Calculated properties

According to DFT-PBEsol, the band of the symmetric Si-C stretch of CH3 bonded to Si (mixed with the symmetric Si-O stretch of O bonded to two Si; one mode per cell) at the reacting site before the step O-SiMe3* + ZrCl4 → O-ZrCl3* + SiMe3Cl (earlier: SiMe3(NMe2) binds at O-H and loses NMe2 as HNMe2) on α-cristobalite SiO2(101) slab bearing 4.9 single silanols (≡Si-OH) per square nanometer of surface (1.6 nm² cell) (remark: not checked against measurements; less sure, as it couples to atoms that were held) has an IR intensity per cell with the field normal to the surface of 5.0 km/mol.
At the DFT-PBEsol level, the band of the Si-H stretch of SiH bonded to three Si (2 modes per cell) at the reacting site after the step SiHCl3(g) → SiHCl2* + Cl* (at two neighbouring top atoms (bare Si and bare Si)) on Si(111) with adsorbed H covering the rest of the surface (1.2 nm² cell) (remark: not checked against measurements; the product may have lower forms) shows an IR intensity per cell with the field normal to the surface of 7.1 km/mol.